DFT results

1. α-cristobalite SiO2(101) with 4.9 single silanols per nm², N atom (in C16H42N4Zr; bonded to 2 C and Zr; one of 2 alike) of reacted Zr(NEt2)4 (turned into C16H42N4Zr (with H2 from the slab, on O)), coverage 0.61 per nm²: r²SCAN ΔSCF on r²SCAN+rVV10 geometries (remark: its lab check passed, but had no case like this; other products may be lower) core-level N 1s binding energy (from the vacuum level of the adsorbate-free surface, calibrated to one measured line) 403.37 eV